With DD-PBE0 on HSE06 geometries, we obtain for Ag replacing Zn in wurtzite zinc oxide (P6_3mc) (charge +1, spin 1, about Cs symmetry, nucleus: Ag with 4 O at 2.08 to 2.13 Å, part of the defect and with the most spin) (remark: transition-metal guests' couplings missed their lab check; the orbital term is left out, and may be large) a b(¹⁰⁷Ag) (A∥ = a + 2b) of -4.09 MHz.

With DFT-HSE06, we obtain for interstitial Ag in α-quartz SiO2 (P3221) (charge 0, spin 1/2, about C2 symmetry, nucleus: Ag with 4 O at 2.36 to 2.58 Å and 1 Si at 2.46 Å, part of the defect and with the most spin) (remark: transition-metal guests' couplings missed their lab check; this charge is never the stable one; the orbital term is left out, and may be large) a b(¹⁰⁷Ag) (A∥ = a + 2b) of -7.23 MHz.

With DD-PBE0 on HSE06 geometries, we obtain for a substitutional Ag atom in diamond cubic silicon (Fd-3m) (charge -1, spin 1, about C3v symmetry, nucleus: Ag with 4 Si at 2.41 to 2.46 Å, part of the defect and with the most spin) (remark: transition-metal guests' couplings missed their lab check; the ground state is unsure; the orbital term is left out, and may be large) a b(¹⁰⁷Ag) (A∥ = a + 2b) of 8.03 MHz.